Calculated properties

With r2SCAN+rVV10, we obtain for 1T-MnO2 [P-3m1] a density of 4.64 g/cm³, an energy above competing phases of 91 meV/atom and a cohesive energy of 5.04 eV/atom. Measurements on MnO2 (phase not stated) find a density of 5 g/cm³ (298 K) and a cohesive energy of 4.5 eV per atom.
With GGA-PBE, we obtain for Ti3B4 [Immm] a density of 4.55 g/cm³, an energy above competing phases of -4 meV/atom, a cohesive energy of 6.78 eV/atom and a states at Fermi level of 0.33 per eV per atom. As measured, it has a density of 4.558 g/cm³ (X-ray density).
With r²SCAN, we obtain for Cr2NiP [I-4] a density of 6.46 g/cm³, an energy above competing phases of 174 meV/atom, a cohesive energy of 4.04 eV/atom and a states at Fermi level of 0.68 per eV per atom.
With optB86b-vdW, we obtain for Hg2PdI6 [P-1] a density of 6.34 g/cm³.
Calculations on VMo2N3 [P-6m2] with r²SCAN yield a density of 8.33 g/cm³, a cohesive energy of 5.83 eV/atom and a states at Fermi level of 0.33 per eV per atom.
With r²SCAN, we obtain for LaPt2Al2 [I4/mmm] a density of 9.83 g/cm³, an energy above competing phases of -33 meV/atom, a cohesive energy of 5.70 eV/atom and a states at Fermi level of 0.62 per eV per atom.
With r2SCAN+D4, we obtain for pyrophyllite-1Tc (AlSi2O5(OH)) a density of 2.86 g/cm³ and an energy above competing phases of 4 meV/atom. When AlSi2O5(OH) (P-1) is measured, the density is 2.8 g/cm³ (pyrophyllite, printed as specific gravity).
With r2SCAN+rVV10, we obtain for GdO(OH) [Pca21] a density of 7.11 g/cm³, an energy above competing phases of 13 meV/atom and a cohesive energy of 5.90 eV/atom.
Calculations on Mn3PN4 [I-42m] with r²SCAN yield a density of 4.81 g/cm³, an energy above competing phases of -107 meV/atom, a cohesive energy of 4.68 eV/atom and a states at Fermi level of 0.04 per eV per atom.
Calculations on Mg3PdP2 [I-42d] with r²SCAN yield a density of 3.69 g/cm³, an energy above competing phases of 98 meV/atom and a cohesive energy of 3.35 eV/atom.
Calculations on BiNiO3 [R3c] with r²SCAN yield a density of 9.19 g/cm³, an energy above competing phases of 32 meV/atom and a cohesive energy of 4.24 eV/atom.
With r2SCAN+rVV10, we obtain for Cs2HgSe2 [Pbam] a density of 5.19 g/cm³, an energy above competing phases of -37 meV/atom and a cohesive energy of 2.59 eV/atom.
Calculations on NaCuFe2S4 [P-1] with r²SCAN yield a density of 3.35 g/cm³, an energy above competing phases of 71 meV/atom and a cohesive energy of 3.92 eV/atom.
Calculations on NaMo2O4 [P-1] with r²SCAN yield a density of 5.52 g/cm³, an energy above competing phases of -14 meV/atom and a cohesive energy of 5.43 eV/atom.
Calculations on Th2OsSi3 [Imm2] with r²SCAN yield a density of 9.87 g/cm³, an energy above competing phases of 20 meV/atom, a cohesive energy of 6.41 eV/atom and a states at Fermi level of 0.47 per eV per atom.
Calculations on Li7CuO3(O2)4 [Cm] with GGA-PBE yield a density of 2.62 g/cm³, an energy above competing phases of 65 meV/atom, a cohesive energy of 3.66 eV/atom and a states at Fermi level of 0.35 per eV per atom.